Simulation summary

With r2SCAN meta-GGA, we obtain for I trapped at a vacancy of Ni in Ni2Al3 in P-3m1 (remark: not checked against measurements; the lowest interstitial has a host atom off its site, which may take a high barrier to reach; in the undisturbed crystal it would dissolve less, bind to vacancies much more strongly and perhaps move faster) a log10 of the vacancy concentration per host atom required to trap 50% of the I at 100 °C of -18.3, a log10 of the vacancy concentration per host atom required to trap 50% of the I at 400 °C of -10.2 and a log10 of the vacancy concentration per host atom required to trap 50% of the I at 800 °C of -6.4. With r2SCAN meta-GGA, we obtain for I trapped at a vacancy of Al in RhAl in Pm-3m, No. 221 (remark: not checked against measurements; the small cell strains the interstitial, raising its energy) a log10 of the vacancy concentration per host atom required to trap 50% of the I at 100 °C of -99.8, a log10 of the vacancy concentration per host atom required to trap 50% of the I at 400 °C of -55.3 and a log10 of the vacancy concentration per host atom required to trap 50% of the I at 800 °C of -34.6.